Calculated properties

Formula, Symmetry, Case, Functional, Remark, Result
amorphous SiO2 with 4.1 OH per nm², -, "reaction O-[C5H13O2Si]* + MoCl5 → O-MoCl4* + [C5H13O2Si]Cl at a full inhibitor layer of trimethoxy(propyl)silane (bound by Si(nPr)(OMe)3 + H* → SiC5H13O2* + CH4O; 2.8 per nm²), 1.45 nm² cell, gas at 10 Pa", transition-state theory on HSE06-D3(BJ)//r2SCAN+rVV10, not checked against measurements; an unconfirmed saddle; one patch of a glass that a learned potential made; the separated products may be too high; the slab has a lower form; with estimated vibrations, "log10 of the net rate per site in s⁻¹ at 250 °C, ignoring competing reactions -19.8; log10 of the net rate per site in s⁻¹ at 400 °C, ignoring competing reactions -15.5; log10 of the net rate per site in s⁻¹ at 550 °C, ignoring competing reactions -12.7"
Sn atom occupying an W site in amorphous W2N, -, average over sites, RPBE on r2SCAN geometries, not checked against measurements; a learned potential made the glass, energy of substitution with Sn and W chemical potentials taken from the bulk elements 0.97 eV
second intermediate in the aqueous cleavage of the Zr-O bond of Zr(OH)3-OZr(OH)3 (a cluster model of ZrO2) by HF2⁻ with NH4⁺, -, "3 further explicit waters, etchant at 1 mol/L, its parts already together, a path on which the metal first binds the new group; at this point: with the bond whole and a new group other than water on the metal", ωB97M-V/SMD//B3LYP-D4, -, Wiberg bond order between the central Zr and the leaving O 0.50; net atomic charge of the zirconium centre from intrinsic atomic orbitals 1.76 e; IAO charge on the leaving O -0.84 e; Wiberg bond index of the newly formed Zr–F bond 0.66
SiF4 adsorbed on the Ni/Si-terminated NiSi(111) surface, -, -, detailed balance with unit sticking on rev-vdW-DF2, this method missed its lab check on binding energies, log10 of the desorption rate constant in s⁻¹ at 200 °C 13.0; log10 of the desorption rate constant in s⁻¹ at 300 °C 13.2; log10 of the desorption rate constant in s⁻¹ at 400 °C 13.3
"Cl/Si(100)-(2×1) (1 ML, one Cl per dimer atom)", -, "N atom (in C4H12N2Sn; bonded to 2 C and Sn; N-C 1.45 Å, N-Sn 2.02 Å) of reacted Sn(NMe2)4 (split into C4H12Cl2N2Sn (with Cl2 from the slab, with no bond to the surface) and 2 × C2H6N (on Si)), at a coverage of 0.85/nm²", HSE06 ΔSCF on r2SCAN+rVV10 geometries, "its lab check passed, but had no case like this; other products may be lower", "EB(N 1s) (adsorbate-free surface E_vac = 0, calibrated to one experimental line) 403.42 eV"
gas-phase dissociative electron attachment e⁻ + GaH2(OMe) → GaH(OMe)⁻ + H, -, -, CCSD(T)//ωB97X-D3(BJ), not checked against measurements, reaction threshold energy from thermochemistry at 0 K 1.87 eV
Si-terminated C49-TiSi2(021) (unit cell with a < c < b) with an adsorbed layer of N(CH3)2, -, A = 1.36 nm², optB88-vdW//rev-vdW-DF2, "not checked against measurements; the surface itself rearranges; may be far too high, as forms that rebuild the surface were set aside", "average formation energy per adsorbate at a coverage of 6.6 nm⁻², relative to gas-phase CH4, NH3 and H2 1.81 eV; average formation energy per adsorbate at a coverage of 7.4 nm⁻², relative to gas-phase CH4, NH3 and H2 2.16 eV"
the reaction O2* → 2 O* on Rh(111) precovered with 3.0 CH2CHCH2 per nm², -, 1.01 nm² cell, optB88-vdW//rev-vdW-DF2, not checked against measurements, reaction energy with each species adsorbed separately -2.52 eV
reaction H2O* + O* → 2 OH* on Si-terminated tetragonal WSi2(112), -, -, harmonic transition-state theory on RPBE//rev-vdW-DF2, the surface itself rearranges, "300 °C reverse rate constant per site at unit coverages, log10(k/s⁻¹) -0.8"
elementary step cyclo[CH2CH2CH2CH2CHCH]* → cyclo[CH2CH2CH2CHCHCH]* + H* on the Cu(111) surface, -, -, r2SCAN+rVV10//rev-vdW-DF2, the same calculation in rev-vdW-DF2 missed its lab check, barrier height from the adsorbed reactant to the transition state 0.93 eV; TS energy vs. gas-phase reactant 0.10 eV
β-Ga2O3, -, "Li substituting for Ga, lowest-energy configuration for each charge state", DD-r2SCAN, its two charges lie on unlike sites or axes; not checked against measurements, "(-1/-2) thermodynamic transition level above the valence band edge 2.43 eV; pressure derivative of the (-1/-2) level position above the valence-band maximum 11 meV/GPa; pressure coefficient of the (-1/-2) transition level relative to the conduction band, as depth below the CBM 34 meV/GPa"
a-InGaZnO4 obtained at a quenching rate of 3 K ps⁻¹, -, "Zn atom (bonded to 4 O; to 5 O without the defect; 2.67 Å from the defect) at an O vacancy (charge 0; the missing O was bonded to 1 In, 1 Ga and 2 Zn; nearest metals In at 1.5 Å, Ga at 1.8 Å, Zn at 2.2 Å, Zn at 2.7 Å and Ga at 3.5 Å)", r²SCAN, not checked against measurements; a learned potential made the glass; includes a lasting rearrangement of the glass; with the core hole its sign may differ, initial-state Zn 1s core-level shift (CLS) from the mean Zn binding energy in the defect-free film -0.12 eV; initial-state chemical shift of the Zn 1s XPS binding energy from the same atom's defect-free value 0.13 eV
monoclinic ZrO2 (P21/c), -, "in-plane lattice fixed to the polar phase's (101) plane at -1% biaxial strain, most stable orientation of this phase", r2SCAN+rVV10, the monoclinic phase is strongly distorted, mean Z* of Zr 5.39 e; mean Z* of O -2.70 e
LiPd2Sn, Fm-3m, structure optimized with r2SCAN, LAK, the lattice has imaginary phonons at 295 K in one or more functionals, ⟨vF⟩ 10.0 ×10⁵ m/s
reaction Ru(PhEt)(chd)* + O* → Ru(cyclo[C(CHCH3)CHCHCHCHCH])(chd)* + OH* on Ru(10-11), -, "PhEt: ethylbenzene, chd: 1,3-cyclohexadiene", RPBE//rev-vdW-DF2, -, reaction barrier referenced to the separately adsorbed reactants 1.73 eV
gas-phase ion-pair formation e⁻ + ZnMe(NEt2) → ZnMe⁻ + NEt2⁺ (rearranged) + e⁻, -, -, PBE0-D3(BJ)//ωB97X-D3(BJ), not checked against measurements, reaction threshold energy from thermochemistry at 0 K 7.32 eV
an O vacancy near the interface of amorphous Al2O3 on amorphous InGa3Zn2O8, -, "0.7 Å into the amorphous Al2O3 from interface 1, at a site bonded to 3 Al", HSE06, one site in one model; one charge is only metastable; this method missed its lab check, +1/0 trap level above the valence band edge of amorphous InGa3Zn2O8 3.34 eV; trap level (+1/0) below EC of a-InGa3Zn2O8 -0.48 eV; +1/0 trap level above the valence band edge of amorphous Al2O3 3.07 eV; trap level (+1/0) below EC of a-Al2O3 2.37 eV
zinc-blende AlAs, -, "H at an interstitial site, charge state -1", r²SCAN, such values missed their lab check, "initial-state As 3d BE shift vs. pristine bulk (one atom, 2.8 Å from defect center) -0.57 eV; average change in arsenic 3d binding energy from its perfect-crystal value for 4 atoms 2.9 Å from the defect center (initial-state approximation) -0.40 eV; initial-state As 3d BE shift vs. pristine bulk (one atom, 3.1 Å from defect center) -0.28 eV; average change in arsenic 3d binding energy from its perfect-crystal value for 2 atoms 4.6 Å from the defect center (initial-state approximation) -0.51 eV"
layered hexagonal AlN with buckling suppressed by constraint, -, "wz (0001) in-plane lattice, ε∥ = 0%", r2SCAN+rVV10, -, "cell volume normalised by the number of cation sites 18.31 Å^3; unit-cell c/a ratio 1.414; σ∥ (mean in-plane stress, tensile positive) -35.6 GPa"
gas-phase silylation TiCpCl3 + Si2H6 → Ti(SiH3)CpCl2 + SiH3Cl, -, -, CCSD(T)//ωB97X-D3(BJ), not checked against measurements, enthalpy of reaction at 298 K 47.2 kJ/mol
monoclinic HfO2, P21/c, "Si on Hf's site next to interstitial N, charge -1, at a 4-fold site of O, C1 symmetry, local vibrational mode: the 2nd highest of 4", r²SCAN, "its lab check passed, but had no case like this", ²⁸Si→³⁰Si isotope shift of the harmonic frequency for the defect's Si atom -7.9 cm-1; ¹⁶O → ¹⁸O isotope shift of the harmonic frequency for an O atom 1.65 Å from the defect Si atom -7.6 cm-1
phosphorus–arsenic neutral-atom pair in isolation, -, "lowest-energy state found, with respect to the isolated atoms", scalar-relativistic LDA, not checked against measurements, interatomic potential at 1.1 Å 50.35 eV; interatomic potential at 1.2 Å 31.11 eV; interatomic potential at 1.3 Å 17.73 eV; interatomic potential at 1.4 Å 8.608 eV; interatomic potential at 1.5 Å 2.561 eV; interatomic potential at 1.6 Å -1.303 eV
cubic diamond (C), -, "Nb substitutional, defect charge +1, Nb in a relaxed off-site position, scattering by free carriers excluded, 1e20 defects per cm³", HSE06 (partly with r2SCAN force constants) + T-matrix and Boltzmann transport, "the same calculation in r2SCAN missed its lab check on dopants that give free carriers; from a small supercell, whose images affect the defect strongly", mean defect scattering rate of 4 THz phonons 3.7 ns⁻¹; mean defect scattering rate of 6 THz phonons 70 ns⁻¹; mean defect scattering rate of 8 THz phonons 780 ns⁻¹; mean defect scattering rate of 12 THz phonons 100 ns⁻¹; mean defect scattering rate of 16 THz phonons 150 ns⁻¹; mean defect scattering rate of 24 THz phonons 160 ns⁻¹
gas-phase dissociative ionization e⁻ + AlCpCl2 → AlCpCl + Cl⁺ + 2 e⁻, -, -, r2SCAN-D4//ωB97X-D3(BJ), not checked against measurements, reaction threshold energy from thermochemistry at 0 K 17.78 eV